Calculated properties

PET-OMat-S+D3(BJ) (machine-learned potential) run on Hg4STe2Se [Cm] finished: highest zone-centre vibration of the computed cell = 218.7 cm⁻¹, energy of mixing from Hg4SSe3 and Hg4STe3 in the Cm structure = 2.269 meV/atom
HSE06 run on Ca5Bi2O2 [P4/mmm, tetragonal] finished: highest zone-centre vibration of the computed cell = 437.4 cm⁻¹
EAM (force field) run on Zr3PdAu5Al3 [Imm2] finished: highest zone-centre vibration of the computed cell = 206.8 cm⁻¹
HSE06 run on NiIrCo2 [F222, orthorhombic] (remark: doubtful: the result may have an error that comes from the set-up or the analysis) finished: highest zone-centre vibration of the computed cell = 267.4 cm⁻¹
r²SCAN run on Ca2MgO3 [P-3m1, trigonal] finished: highest zone-centre vibration of the computed cell = 570.9 cm⁻¹
r²SCAN run on ZrWSn2Se3S5 [P1, triclinic] (remark: doubtful: the cells may differ in a second way, such as a distortion that only some of them made, so their differences needn't come from the stated change) finished: highest zone-centre vibration of the computed cell = 381.1 cm⁻¹
PBEsol run on antifluorite disodium oxide finished: highest zone-centre vibration of the computed cell = 350.9 cm⁻¹
r²SCAN run on K3BiF6 [R3, rhombohedral] finished: highest zone-centre vibration of the computed cell = 429.1 cm⁻¹
HSE06 run on Sr2CaO3 [P-3m1] finished: highest zone-centre vibration of the computed cell = 480.7 cm⁻¹
PET-OMat-S (machine-learned potential) run on Ca2Co2BSi [C2/m, monoclinic] finished: highest zone-centre vibration of the computed cell = 787.1 cm⁻¹
r²SCAN run on CsK3NaH5 [Cm, monoclinic] finished: highest zone-centre vibration of the computed cell = 793.8 cm⁻¹
LDA run on Cu2CdSiSSe3 [Cm, monoclinic] finished: highest zone-centre vibration of the computed cell = 463.7 cm⁻¹
vdW-DF2 run on MgGeSbAsO8 [Cm, monoclinic] finished: highest zone-centre vibration of the computed cell = 829.2 cm⁻¹
HSE06 run on BaGaAlSe4 [P4/nbm] finished: highest zone-centre vibration of the computed cell = 401.9 cm⁻¹
HSE06 run on Li3RhO4 [Cmmm], +2% biaxial strain in the (010) plane, other dimensions held finished: highest zone-centre vibration of the computed cell = 710.7 cm⁻¹, largest spin moment on one atom = 0.992 μB, energy relative to the unstrained cell = 4.806 meV/atom, mean in-plane stress, positive in tension = 4.183 GPa
PET-OMat-S (machine-learned potential) run on CuCrO2 (cuprous chromite) [Cmcm, orthorhombic], +3% uniaxial strain along [100], other dimensions held finished: highest zone-centre vibration of the computed cell = 704.0 cm⁻¹
HSE06 run on LaLu3Se4F4 [Imm2, orthorhombic] finished: highest zone-centre vibration of the computed cell = 468.8 cm⁻¹
r²SCAN run on In6AlAsSb6 [Imm2, orthorhombic] finished: highest zone-centre vibration of the computed cell = 302.6 cm⁻¹
r²SCAN run on Cu2ZnSnSe2S2 [Fmm2, orthorhombic], 1 + 1 superlattice finished: highest zone-centre vibration of the computed cell = 315.6 cm⁻¹
HSE06 run on Rb2LiSb [Cmcm, orthorhombic] finished: highest zone-centre vibration of the computed cell = 438.6 cm⁻¹
r²SCAN run on K2CaCdBiSb [I212121, orthorhombic] finished: highest zone-centre vibration of the computed cell = 203.4 cm⁻¹, energy of mixing from K2CaCdSb2 and K2CaCdBi2 in the P-4m2 structure = 1.082 meV/atom
PET-MAD-S 1.6 (machine-learned potential) run on TaMo5 [P2/m, monoclinic] finished: highest zone-centre vibration of the computed cell = 229.9 cm⁻¹
r²SCAN run on HgZn2STe2 [I-4m2, tetragonal] finished: highest zone-centre vibration of the computed cell = 252.0 cm⁻¹
PET-OMat-S (machine-learned potential) run on YMnFeAl2C [Pmmm, orthorhombic] finished: highest zone-centre vibration of the computed cell = 679.0 cm⁻¹